Calculated properties

Crystal & Case & Functional & Shortest nonbonded O···S distance between adsorbate O and surface S [angstrom] \\
\hline
SiMe3(OH) adsorbed on a free monolayer of MoS2 & coverage 0.72 × 10¹⁴ cm⁻², molecular state & r2SCAN+rVV10 & 3.27 \\